Ta-doped ZnO (P63mc, 6.25% of Zn sites substituted, 2.6×10²¹ cm⁻³), periodic array of neutral dopants, at the undoped r2SCAN lattice, lowest competing form, site symmetry 3m; DFT (r2SCAN) (remark: not checked against measurements); ΔE with respect to the energetically preferred structure of site symmetry 1 0.11 eV; average Ta nearest-neighbor distance 1.926 Å; shortest nearest-neighbour bond length at the tantalum atom 1.892 Å; maximum nearest-neighbour distance of Ta 2.011 Å; off-site displacement of the tantalum atom 0.12 Å
bixbyite In2O3 [Ia-3], Al on In's site next to Mo on In's site, charge +2, spin 1/2, on the In site with 6 O at a mean 2.18 Å and the In site with 6 O at a mean 2.19 Å, about C1 symmetry, nucleus: Al with 5 O at 1.83 to 1.97 Å, part of the defect, 3.53 Å from the atom with the most spin; DD-PBE0 on HSE06 geometries (remark: rough, as it's sensitive to the k-mesh; the isotropic part lacks core polarization); isotropic component of the aluminum-27 hyperfine interaction 3.92 MHz; ²⁷Al anisotropic hyperfine constant b (A∥ = a + 2b) 0.56 MHz
bare C54-TiSi2(001), surface Ti atom (bonded to 7 Si, and to O and C of the adsorbate; level with the adsorbate-free surface's top heavy atom; one of 2 alike) beside intact adsorbed dicobalt hexacarbonyl tert-butylacetylene, coverage 0.64 per nm²; r²SCAN ΔSCF on r²SCAN+rVV10 geometries (remark: its lab check passed, but had no case like this; the thin slab distorts; the surface is metastable, as it has a lower form; partly dissociated, with a bond stretched by over 18%); titanium 2p3/2 core-electron binding energy shift (ΔCEBE) from the same level in the substrate 0.66 eV; initial-state component of the Ti 2p3/2 binding energy shift with respect to the substrate line 0.90 eV; screening component of the substrate-referenced titanium 2p3/2 binding-energy shift -0.24 eV
tetragonal GeO2, complex formed by a N substitutional on O and a N substitutional on O, in its lowest form at each charge; DD-r²SCAN (remark: not checked against measurements); relaxation volume at charge +2, Fermi level at the top of the valence band 11.4 Å^3; relaxation volume in charge state +2 with the Fermi level at the conduction band minimum 28.1 Å^3; dE_f/dε_∥ ((001) biaxial strain, tension positive, charge state +2, EF = E_VBM) -265 meV/%; minimum ∂E_form/∂ε over orientations, uniaxial tension along [100] with lateral relaxation, charge state +2, Fermi level at Ev -93 meV/%; strain coefficient of the formation energy (tension positive) for uniaxial loading along [100] with free lateral relaxation, most positive over orientations, charge +2, Fermi level at EV -46 meV/%
initially bare CoSi2(111), ending in a Si-Co-Si trilayer, after adsorbing 16.4 Cl per nm², 1.10 nm² cell; r²SCAN+rVV10 (remark: a rebuilt layer, which a real surface needn't reach; from a provisional projection; r2SCAN+rVV10's magnetism here may be an artefact); back-bond strength as mean ICOHP before modification, Si–Co bonds that stay intact at surface Si bonding to 1 added Cl -2.43 eV; ICOHP_avg,after of retained Si–Co back bonds for surface Si coordinated by 1 added Cl -1.83 eV
α-cristobalite SiO2(101) with a single-silanol density of 4.9 nm⁻², band of the antisymmetric deformation of CH3 bonded to N (12 modes per cell) at the reacting site after the step Ge-O-H* + Hf(NMe2)4 → Ge-O-Hf(NMe2)3* + HNMe2 (earlier: GeCl4 binds at O-H and loses Cl as HCl, then H2O replaces the grafted group's Cl with OH, releasing HCl (three times)), 1.6 nm² cell; rev-vdW-DF2 (remark: not checked against measurements; the product may have lower forms); IIR per cell (E ⊥ surface) 20 km/mol
Ru(CO)4(ads) → Ru(CO)3(ads) + CO(ads) on the Al-terminated (100) surface of RuAl at a CO precoverage of 7.4 nm⁻², 1.07 nm² cell; harmonic transition-state theory on r²SCAN+rVV10//rev-vdW-DF2 (remark: the same calculation in rev-vdW-DF2 missed its lab check on clean surfaces' barriers; an adsorbed state may be short-lived; may be too fast, as any rise to the separated fragments isn't counted); base-10 logarithm of the forward reaction rate constant in s⁻¹ at 200 °C 12.1; base-10 logarithm of the forward reaction rate constant in s⁻¹ at 300 °C 12.2; base-10 logarithm of the forward reaction rate constant in s⁻¹ at 400 °C 12.3
cassiterite (SnO2), complex formed by a missing Sn atom and a Sb substitutional on Sn, charge -2, spin 1/2, about C1 symmetry, nucleus: Sn with 6 O at 2.04 to 2.09 Å, 3.98 Å from the atom with the most spin; hybrid DFT (HSE06) (remark: not fully relaxed; the isotropic part lacks core polarization); smallest-magnitude principal value of the ¹¹⁹Sn hyperfine tensor 19.8 MHz; ¹¹⁹Sn HFC tensor principal value (second largest in magnitude) 20.6 MHz; tin-119 hyperfine tensor eigenvalue with the largest absolute value 21.0 MHz
CoCl2(10-14) facet, reaction Co* + Cl* + H2O(g) → Co(OH)* + HCl(g) at a top Co atom (originally bonded to 5 Cl), 1.49 nm² cell; ωB97M-V//r²SCAN+rVV10 (remark: not checked against measurements); ligand uptake energy (negative = exothermic) 0.31 eV
intermediate of the gas-phase ligand exchange Ni(EtCp)2 + AlCl3 → Ni(EtCp)Cl + Al(EtCp)Cl2, triplet, with both the old and the new bonds; r²SCAN-D4//ωB97X-D3(BJ) (remark: not checked against measurements); relative enthalpy at 298 K (vs. separated reactants) -68.1 kJ mol⁻¹
homogeneous gas-phase protolytic reaction between BBr(OH)2 and H2O producing B(OH)3 and HBr; PBE0-D3(BJ)//ωB97X-D3(BJ) (remark: the same calculation in ωB97M-V missed its lab check on activation energies); ΔH‡ (298 K, singlet path, vs. separated reactants) 24.5 kJ mol⁻¹
the gas-phase protolysis WO2Cl2 + H2O2 → WO2(OOH)Cl + HCl; CCSD(T)//ωB97X-D3(BJ) (remark: the same calculation in ωB97M-V missed its lab check on activation energies; its basis overbinds saddles with such heavy atoms, so the barrier is probably too low); ΔH‡ (298 K, singlet path, vs. separated reactants) 31.8 kJ mol⁻¹
interstitial H near the interface of Si3N4 on GaN(1-100), 0.0 Å into the GaN from interface 2, bonded to 1 N at charge +1, bonded to 1 Si at charge -1; DFT (r2SCAN) (remark: one site in one model; shallow levels aren't counted; its depth differs with its charge); equilibrium defect charge state across the full band gap of GaN 1 e
a-InGaZnO (In:Ga:Zn = 5:1:6), O atom (bonded to 1 In and 3 Zn; 3.20 Å from the defect) at interstitial H (charge +1; as a hydroxyl; nearest metals Zn at 2.4 Å, In at 2.5 Å, In at 2.6 Å, In at 2.7 Å and In at 3.0 Å); DFT (r2SCAN) (remark: not checked against measurements; a learned potential made the glass; the structure isn't a minimum in HSE06; without the cell's charged background, about 0.2 eV higher per unit of positive charge; with the core hole its sign may differ); O 1s BE shift (initial state only) vs. mean O BE of the defect-free film -0.08 eV; initial-state O 1s core-level binding energy shift relative to the same atom in the defect-free structure 0.17 eV
O/W(110) at a coverage of 7.1 atoms/nm², recoil ejection of W from the surface, kick along the outward normal to the W atom, which has 10 W-W and 2 W-O bonds to the surface and lies 1.15 Å below the highest atom, 0.85 nm² cell at 0 K; r²SCAN+rVV10 on r²SCAN geometries (remark: the same calculation in r2SCAN missed its lab check on differences between elements' cohesive energies; may be of another electronic state than r2SCAN's; the free atom's calculated spin isn't the real one's); neutral W removal energy at frozen geometry 11.79 eV
otherwise H-saturated Si(110) surface, band of the bend of SiH bonded to three Si (2 modes per cell) beside the reacting site before the step SbH3(g) → SbH2* + H* (at two bonded surface atoms (bare Si and bare Si)), 1.3 nm² cell; r²SCAN+rVV10 (remark: not checked against measurements); IIR per cell (E ⊥ surface) 1.2 km/mol
Si dangling bond (backed by three Si) with added OH near the interface of SiO2 on Si0.75Ge0.25(001) strained to Si, 0.8 Å into the Si0.75Ge0.25 from interface 2; DFT (r2SCAN) (remark: one site in one model; the site was built around H, so may be tight; a lower structure may be missing; its depth differs with its charge; not checked against measurements); binding energy (positive if bound) relative to a free OH radical, charge 0 before and after 4.54 eV; Eb (positive = bound) vs. free OH radical, EF = E_VBM of Si0.75Ge0.25 4.54 eV; energy released on binding a free OH radical, Fermi level at the middle of the Si0.75Ge0.25 band gap 4.54 eV; binding energy of OH (positive for bound) referenced to the free OH radical, EF at the conduction-band minimum of Si0.75Ge0.25 4.41 eV
hexagonal La2O3 [P-3m1], Ni substitutional on La, net spin 5 μB at charge +2 and 4 μB at charge +1; DFT (r2SCAN) (remark: the same atoms are lower as another defect; the spin is unsure; from an extrapolated curve; such values missed their lab check); Franck–Condon relaxation energy in charge state +2 after a vertical transition from charge state +1 0.44 eV; Huang–Rhys factor in charge state +2, starting from the geometry of charge state +1 12
a (111) superlattice of rock-salt SrO and BaO, 3 and 1 cation planes in turn, stress-free, space group R-3m, pseudocubic axes a ≤ b ≤ c; DFT (LDA) (remark: the same calculation in r2SCAN+rVV10 missed its lab check); frequency of the soft mode polarized along a 182 cm⁻¹; soft-mode frequency along the b axis 182 cm⁻¹; ω_soft (E ∥ c) 182 cm⁻¹; soft-mode dielectric strength normalised to the sum over all polar phonons (E ∥ a) 0.57; soft-mode fraction of the ionic dielectric constant along b 0.57; Δε_soft/ε_ion along c 0.57
a-InGaZnO (In:Ga:Zn = 5:1:3), O atom (bonded to 2 In and 1 Ga at 1.81 to 2.20 Å), defect-free, quenched sample 5; r²SCAN with semicore states (remark: such values missed their lab check; a learned potential made the glass); NQCC C_Q for ¹⁷O 5.28 MHz
ZrSiO4 [I41/amd], Al substitutional on Si, net spin 2 μB at charge +1 and 1 μB at charge 0; HISS (remark: the same atoms are lower as another defect; this method missed its lab check); (+/0) thermodynamic transition level above the valence band edge 0.78 eV; donor ionization energy (+/0) 6.63 eV
a-Al2O3 on monolayer WSe2, O atom (bonded to 2 H at 1.00 to 1.01 Å and 1 Al at 1.99 Å; 2.3 Å from the defect's centre; 1.0 Å into the amorphous Al2O3 from the interface) at an O dangling bond (backed by one Al) (charge -1; 1.4 Å into the amorphous Al2O3 from the interface) in a stack; HSE06 ΔSCF on HSE06+D3(BJ) geometries (remark: atoms' shifts narrowly missed their lab check; one small model of the interface; includes a wider rearrangement of the stack; a bond of the stack has broken); core-level shift (CLS) of O 1s from its mean binding energy inside the pristine (defect-free) amorphous Al2O3 0.52 eV
breakdown of CHCHCCHCHCHC already adsorbed on platinum (111) into CCHCHCHC* and C2H2*; optB88-vdW//rev-vdW-DF2 (remark: not checked against measurements); surface reaction energy ΔE, each adsorbate in its own cell -0.13 eV
interstitial Y in amorphous Ni60Nb40, relaxed from the largest voids, mean over sites; DFT (r2SCAN) (remark: this method missed its lab check; a learned potential made the glass; single hops understate the barrier to diffusion); migration barrier of the lowest-energy single hop, relative to its starting site 1.78 eV